First-principles data

We ran hybrid DFT (HSE06) on C on N's site next to interstitial H in wurtzite AlN (P63mc) (in its lowest form at each charge) (remark: not checked against measurements) and found that its (+1/0) donor level above the valence band is 0.50 eV, its dε(+1/0)/dP, referenced to the VBM is -5 meV/GPa and its pressure coefficient of EC − ε(+1/0) is 48 meV/GPa.